formula & system & functional & remark & result \\
\hline
dimerized Si(100)-(2×1) with one terminal Si-F bond per dimer atom & etch step (*Si)2(*SiF)Si• + NF3(g) → (*Si)2(*SiF)SiF + NF2(g) (the dangling bond taking F from NF3), 1.18 nm² cell & transition-state theory on HSE06-D3(BJ)//r2SCAN+rVV10 with a CCSD(T) cluster correction & this method missed its lab check on barriers; semilocal DFT tends to lower or remove radicals' barriers & log10 of the rate of passage through the TS in s⁻¹ per free site from the gas-phase reactant at 1 Torr and 25 °C -3.1; log10 of the rate of passage through the TS in s⁻¹ per free site from the gas-phase reactant at 1 Torr and 250 °C -0.5; log10 of the rate of passage through the TS in s⁻¹ per free site from the gas-phase reactant at 1 Torr and 600 °C 1.1; base-10 logarithm of the first-order rate constant in s⁻¹ for reaction of the adsorbed reactant at 25 °C 5.8 \\
amorphous SiO2 with 4.1 OH per nm² & etch step (*O)3Si(OH) + HF(g) → (*O)3SiF + H2O(g) (HF replacing OH, with a neighbouring group of the surface as the proton's relay), at a site where one Si atom starts bonded to O at 1.60, O at 1.63, O at 1.64, O at 1.64 Å, 1.45 nm² cell & transition-state theory on r2SCAN+rVV10 & this method missed its lab check on barriers; one patch of a glass that a learned potential made; one site of one small amorphous model; the surface is metastable, as it has a lower form & lg(r/s⁻¹) per free surface site at 250 °C, starting from the gas at a pressure of 1 Torr -6.7; lg(r/s⁻¹) per free surface site at 600 °C, starting from the gas at a pressure of 1 Torr -3.5; log10 of the first-order rate constant in s⁻¹ for reaction of the adsorbed reactant at 25 °C -13.0; log10 of the first-order rate constant in s⁻¹ for reaction of the adsorbed reactant at 250 °C -2.4; log10 of the first-order rate constant in s⁻¹ for reaction of the adsorbed reactant at 600 °C 3.2 \\